{"formula": "orthorhombic Zr5Al2Sn", "sg": "Fmmm, no. 69", "case": "Sc(Zr) (14-fold site), 1-in-20 replacement", "xc": "HSE06", "mean density of states in a window of roughly ±0.4 eV centred on EF [states/eV per atom]": 0.826}
{"formula": "Pb", "sg": "I41/amd", "xc": "PBEsol", "mean density of states in a window of roughly ±0.4 eV centred on EF [states/eV per atom]": 0.574}